Calculated properties

We ran r2SCAN on the 99Ru Mössbauer parameters of K3In3RuO8 (No. 166) and found that its isomer shift against Ru metal (Ru) is -0.26 mm/s, its quadrupole coupling (Ru) is -1.52 mm/s, its field gradient Vzz (Ru) is -19.6 ×10²¹ V/m² and its field gradient's asymmetry (Ru) is 0.00.
We ran r2SCAN on the 99Ru Mössbauer parameters of La2RuCu (No. 38) and found that its isomer shift against Ru metal (Ru) is 0.04 mm/s, its quadrupole coupling (Ru) is -0.35 mm/s, its field gradient Vzz (Ru) is -4.49 ×10²¹ V/m² and its field gradient's asymmetry (Ru) is 0.33.
When the 99Ru Mössbauer parameters of Y2RuRh3Si4 (No. 115) is calculated with r2SCAN, the isomer shift against Ru metal (Ru) is -0.29 mm/s, the quadrupole coupling (Ru) is 0.14 mm/s, the field gradient Vzz (Ru) is 1.79 ×10²¹ V/m² and the field gradient's asymmetry (Ru) is 0.00.
We ran r2SCAN on the 99Ru Mössbauer spectrum of BaRhRuO6 (P312) and found that its isomer shift against Ru metal (Ru) is 0.20 mm/s, its quadrupole coupling (Ru) is 0.07 mm/s, its field gradient Vzz (Ru) is 0.86 ×10²¹ V/m² and its field gradient's asymmetry (Ru) is 0.00.
When the 99Ru Mössbauer spectrum of NdRu2Si2 (I4/mmm) is calculated with r2SCAN, the isomer shift against Ru metal (Ru) is -0.30 mm/s, the quadrupole coupling (Ru) is 0.46 mm/s, the field gradient Vzz (Ru) is 5.89 ×10²¹ V/m² and the field gradient's asymmetry (Ru) is 0.00.
We ran r2SCAN on the 99Ru Mössbauer parameters of Co3RuIr4 (No. 123) and found that its isomer shift against Ru metal (Ru) is -0.08 mm/s, its quadrupole coupling (Ru) is -0.12 mm/s, its field gradient Vzz (Ru) is -1.52 ×10²¹ V/m² and its field gradient's asymmetry (Ru) is 0.00.
We ran r2SCAN on the 99Ru Mössbauer parameters of ScCo3Ru3P4 (No. 187) and found that its isomer shift against Ru metal (Ru) is -0.41 mm/s.
When the 99Ru Mössbauer parameters of Y2RuAlC (No. 123) is calculated with r2SCAN, the isomer shift against Ru metal (Ru) is -0.12 mm/s, the quadrupole coupling (Ru) is -1.73 mm/s, the field gradient Vzz (Ru) is -22.4 ×10²¹ V/m² and the field gradient's asymmetry (Ru) is 0.00.